Computed values

PBE+D3 run on GaAl5N6 [Cm], Sn on the Al site (site 2 of 5), 1 in every 10 substituted finished: theoretical max. energy gap near E_F = 2.548 eV, theoretical HOMO-LUMO gap = 0.000 eV
HSE06@PBE run on ordered Hf0.25Zr0.75O2 [Pmm2], neutral vacant O site (site 6 of 6), 24-atom supercell finished: theoretical max. energy gap near E_F = 3.449 eV, theoretical HOMO-LUMO gap = 1.837 eV
PBEsol0 run on ordered WS0.75Se1.25 [Pm], neutral S-on-W antisite defect (site 2 of 4), 24-atom supercell (remark: doubtful) finished: theoretical max. energy gap near E_F = 0.985 eV
LDA run on InGa3S4 [P3m1] finished: theoretical max. energy gap near E_F = 0.955 eV, theoretical HOMO-LUMO gap = 0.955 eV
r²SCAN run on ordered Mg0.5Hg0.5In2S4 [F-43m], Au on the Hg site, 1 in every 4 substituted finished: theoretical max. energy gap near E_F = 1.055 eV, theoretical HOMO-LUMO gap = 0.000 eV
PBEsol+U run on Rb3Cr2Cl9 [P6_3/mmc], neutral native Cr interstitial, 28-atom supercell (remark: doubtful) finished: theoretical max. energy gap near E_F = 0.975 eV
HSE03 run on B3N2P [R32], Si substituting for N (site 2 of 2), 1 in 12 finished: theoretical max. energy gap near E_F = 0.494 eV, theoretical HOMO-LUMO gap = 0.285 eV, largest atomic spin magnetic moment = 0.105 μ_B
revPBE run on Ge5Si7 [R3] finished: theoretical max. energy gap near E_F = 0.455 eV, theoretical HOMO-LUMO gap = 0.455 eV
GGA-PBEsol run on GeAsSe, Ga on the Ge site (site 2 of 2) in a sheet, 1 in every 8 substituted finished: theoretical max. energy gap near E_F = 1.759 eV, theoretical HOMO-LUMO gap = 0.000 eV
PBE+D3(BJ) run on YBiTe3 [R3m], ε_biaxial = +0.8%, strain plane (0001) finished: theoretical max. energy gap near E_F = 0.882 eV, theoretical HOMO-LUMO gap = 0.882 eV
WC run on GeSiN2O [Cm] finished: theoretical max. energy gap near E_F = 3.397 eV, theoretical HOMO-LUMO gap = 3.397 eV
GGA-PBEsol run on thortveitite (scandium disilicate) finished: theoretical max. energy gap near E_F = 4.283 eV, theoretical HOMO-LUMO gap = 4.283 eV
HSE06@PBE run on ordered Hf0.5Zr0.5O2 [I4_1/a] finished: theoretical max. energy gap near E_F = 6.298 eV, theoretical HOMO-LUMO gap = 6.298 eV
WC run on CdPtF6 [R-3] finished: theoretical max. energy gap near E_F = 2.203 eV, theoretical HOMO-LUMO gap = 2.203 eV
PBE0 run on SnSi4C5 [Cm] finished: theoretical max. energy gap near E_F = 2.558 eV, theoretical HOMO-LUMO gap = 2.558 eV
GGA-PBE run on SrSc2ZrO6 [Pmc21] finished: theoretical max. energy gap near E_F = 3.597 eV, theoretical HOMO-LUMO gap = 3.597 eV